Compound	Symmetry	Method	Result
Pb4Sn11MoTe16	I4/mmm	r2SCAN+rVV10	theoretical density 6.95 g/cm³; formation energy with respect to competing phases 67 meV/atom; cohesive energy 3.28 eV atom⁻¹
Cu15LiCs16Se16	C2/m, No. 12	HSEsol	formation energy per atom -0.8 eV atom⁻¹
GaPtGe	F-43m, No. 216	r2SCAN meta-GGA	cell volume per atom 18 A^3/atom
Zn2SeS	R3m, No. 160	HSE06 hybrid DFT	calculated minimum direct band gap 2.54 eV; calculated Eg^SOC 2.41 eV; theoretical density 4.66 g/cm³; formation energy with respect to competing phases 13 meV/atom